Computed values

Formula & Space group & Theory & Result \\
\hline
CsCuO & Cmcm & DFT (r2SCAN) & electron DOS mass 2.359 m_e; m*$_e$ along the lightest axis 0.553 m_e; electron effective mass in the heaviest direction 2.397 m_e; energy of the next band above the CBM at the same k-point, relative to the CBM 0.56 eV; density of states effective mass of holes m$_{dh}$ 2.52 m_e; minimum eigenvalue of the hole effective-mass tensor 0.36 m_e \\
potassium tin arsenide KSnAs & P6$_3$mc & r2SCAN+rVV10 & electron DOS mass 0.12 m_e; m*$_e$ along the lightest axis 0.11 m_e; electron effective mass in the heaviest direction 0.17 m_e; energy of the next band above the CBM at the same k-point, relative to the CBM 0.68 eV; density of states effective mass of holes m$_{dh}$ 1.24 m_e; minimum eigenvalue of the hole effective-mass tensor 0.16 m_e \\
GeMoO4 & I41/a & DFT (r2SCAN) & electron DOS mass 4.81 m_e; m*$_e$ along the lightest axis 0.65 m_e; electron effective mass in the heaviest direction 15.9 m_e; energy of the next band above the CBM at the same k-point, relative to the CBM 0.70 eV; density of states effective mass of holes m$_{dh}$ 3.71 m_e; minimum eigenvalue of the hole effective-mass tensor 0.88 m_e \\
LuBiS$_2$I$_2$ & Pmmn & r2SCAN+D4 & electron DOS mass 2.57 m_e; minimum CB to CB+1 separation ΔE$_{min}$ around the CBM 0.00 eV; m*$_e$ along the lightest axis 0.11 m_e; energy of the next band above the CBM at the same k-point, relative to the CBM 0.00 eV; density of states effective mass of holes m$_{dh}$ 2.53 m_e; minimum splitting between the top two valence bands near the VBM 0.00 eV \\
silver bismuth sulphide & Fd-3m & r2SCAN+rVV10 & electron DOS mass 1.11 m_e; m*$_e$ along the lightest axis 0.27 m_e; electron effective mass in the heaviest direction 0.27 m_e; energy of the next band above the CBM at the same k-point, relative to the CBM 0.23 eV; density of states effective mass of holes m$_{dh}$ 2.67 m_e; minimum eigenvalue of the hole effective-mass tensor 0.44 m_e \\
Zn$_2$SbI & P-4m2 & r2SCAN+rVV10 & electron DOS mass 0.19 m_e; m*$_e$ along the lightest axis 0.16 m_e; electron effective mass in the heaviest direction 0.28 m_e; energy of the next band above the CBM at the same k-point, relative to the CBM 0.89 eV; density of states effective mass of holes m$_{dh}$ 2.04 m_e; minimum eigenvalue of the hole effective-mass tensor 0.41 m_e \\
bismuth mercury iodide BiHgI$_5$ & P4/n & r2SCAN+rVV10 & electron DOS mass 0.65 m_e; m*$_e$ along the lightest axis 0.10 m_e; electron effective mass in the heaviest direction 1.73 m_e; energy of the next band above the CBM at the same k-point, relative to the CBM 0.39 eV; density of states effective mass of holes m$_{dh}$ 3.34 m_e; minimum eigenvalue of the hole effective-mass tensor 1.23 m_e \\
magnesium manganese antimonide MgMn$_2$Sb$_2$ & P-3m1 & DFT (r2SCAN) & electron DOS mass 1.25 m_e; m*$_e$ along the lightest axis 0.57 m_e; electron effective mass in the heaviest direction 0.68 m_e; energy of the next band above the CBM at the same k-point, relative to the CBM 0.61 eV; density of states effective mass of holes m$_{dh}$ 2.59 m_e; minimum eigenvalue of the hole effective-mass tensor 0.39 m_e \\